At the MACE-MPA-0+D3(BJ) (machine-learned potential) level, rhombohedral CdCl2 in R-3m (+3% shear, axes [1-100] and [0001]) shows an energy relative to the unstrained cell of 0.296 meV/atom and a shear stress of 0.126 GPa.
According to DFT-PBE, CdSeO3 in Pnma (+1.6% biaxial strain in the (010) plane) has an energy relative to the unstrained cell of 2.275 meV/atom and a mean in-plane stress, positive in tension of 1.548 GPa.
According to DFT-PBEsol, trigonal MgCd2ZnO4 in P3m1 ((10-10) plane strained biaxially by +2.4%, remaining dimensions unchanged) has an energy relative to the unstrained cell of 11.59 meV/atom and a mean in-plane stress, positive in tension of 5.643 GPa.
At the CHGNet 0.3.0 (machine-learned potential) level, roquesite (CuInS2) (ε = +1.5% along [110], all other strain components zero) shows an energy relative to the unstrained cell of 0.965 meV/atom and a uniaxial stress, positive in tension of 0.902 GPa.
According to LAK, tetragonal W2TeO9 in P4/mmm ((001) in-plane biaxial strain of +2%) has an energy relative to the unstrained cell of 20.44 meV/atom and a mean in-plane stress, positive in tension of 11.79 GPa.
At the DFT-PBEsol level, trigonal InAl2As3 in P3m1 ((0001) in-plane biaxial strain of -2%) shows an energy relative to the unstrained cell of 9.222 meV/atom and a mean in-plane stress, positive in tension of -3.003 GPa.
At the DFT-PBEsol level, trigonal ScCu2InO4 in P-3m1 ((0001) in-plane biaxial strain of -1%) shows an energy relative to the unstrained cell of 1.683 meV/atom and a mean in-plane stress, positive in tension of -2.132 GPa.
At the PET-MAD-S 1.6 (machine-learned potential) level, an isolated sheet of LuNbS6 (uniaxial strain of +3% in the sheet plane, transverse to the shortest primitive vector) shows an energy relative to the unstrained cell of 5.186 meV/atom and a uniaxial stress, positive in tension of 2.311 N/m.
At the PET-OMat-S (machine-learned potential) level, rhombohedral Zn7S4Se3 in R3m ((0001) in-plane biaxial strain of +1.5%) shows an energy relative to the unstrained cell of 3.939 meV/atom and a mean in-plane stress, positive in tension of 1.892 GPa.
At the PET-OMat-S (machine-learned potential) level, tetragonal FePd3Cu3Al in P-4m2 ((001) in-plane biaxial strain of +2.4%) shows an energy relative to the unstrained cell of 6.814 meV/atom and a mean in-plane stress, positive in tension of 3.124 GPa.
According to r2SCAN+D3(BJ), orthorhombic ordered Mg0.25Zn0.75O in Amm2 (-2.4% uniaxial strain parallel to [010]) has an energy relative to the unstrained cell of 2.466 meV/atom and a uniaxial stress, positive in tension of -2.845 GPa.
According to GFN1-xTB (tight binding), cubic CuPt7 in Fm-3m (+1% uniaxial strain parallel to [110]) has an energy relative to the unstrained cell of 0.101 meV/atom and a uniaxial stress, positive in tension of 0.227 GPa.
At the PET-OMat-S (machine-learned potential) level, trigonal Li3LaBi2 in P-3m1 ((0001) in-plane biaxial strain of +1%) shows an energy relative to the unstrained cell of 1.225 meV/atom and a mean in-plane stress, positive in tension of 0.779 GPa.
According to PET-OMat-S (machine-learned potential), LaTaO4 in P2/c (-0.5% uniaxial strain along [001]) has an energy relative to the unstrained cell of 0.213 meV/atom and a uniaxial stress, positive in tension of -0.937 GPa.
At the PET-OMAD-S (machine-learned potential) level, an isolated sheet of HfPtSe2Te2 (both in-plane lattice constants changed by +1.5%) shows an energy relative to the unstrained cell of 3.553 meV/atom and a mean in-plane stress, positive in tension of 0.937 N/m.
At the DFT (LDA) level, an isolated sheet of ordered W0.5Mo0.5Te2 (both in-plane lattice constants changed by -1.6%) shows an energy relative to the unstrained cell of 6.699 meV/atom and a mean in-plane stress, positive in tension of -1.999 N/m.
According to DFT-r2SCAN, AgCd2CCl in P4/mmm (+0.75% shear strain between [100] and [001]) has an energy relative to the unstrained cell of 0.064 meV/atom and a shear stress of 0.141 GPa.
At the PET-OMat-S (machine-learned potential) level, orthorhombic Mn7FeNi8 in Fmmm (+1% uniaxial strain parallel to [100]) (remark: doubtful) shows an energy relative to the unstrained cell of 0.102 meV/atom and a uniaxial stress, positive in tension of 0.260 GPa.
At the DFT (LDA) level, beta-GeBr4 ((001) plane strained biaxially by +4.5%, remaining dimensions unchanged) shows an energy relative to the unstrained cell of 7.738 meV/atom and a mean in-plane stress, positive in tension of 0.734 GPa.
According to PET-OMat-S (machine-learned potential), tetragonal ordered InP0.2As0.8 in I-4m2 (-1.5% uniaxial strain parallel to [110]) has an energy relative to the unstrained cell of 0.856 meV/atom and a uniaxial stress, positive in tension of -0.662 GPa.
According to DFT-PBE, tetragonal HfZrTi2O8 in I-4 ((001) plane strained biaxially by +2.4%, remaining dimensions unchanged) (remark: doubtful) has an energy relative to the unstrained cell of 18.97 meV/atom.
At the Stillinger-Weber (force field) level, orthorhombic ordered CdS0.5Se0.5 in Pmn2_1 (+1.2% shear, axes [100] and [010]) shows an energy relative to the unstrained cell of 0.434 meV/atom and a shear stress of 0.434 GPa.
According to PET-OMAD-S (machine-learned potential), tetragonal LaCuOS in P4/nmm ((001) in-plane biaxial strain of +1%) has an energy relative to the unstrained cell of 1.360 meV/atom and a mean in-plane stress, positive in tension of 1.395 GPa.
At the DFT-PBE level, monoclinic ordered Sn0.25Si0.25Ge0.5 in Cm (ε = +2% along [100], all other strain components zero) shows an energy relative to the unstrained cell of 3.578 meV/atom and a uniaxial stress, positive in tension of 2.120 GPa.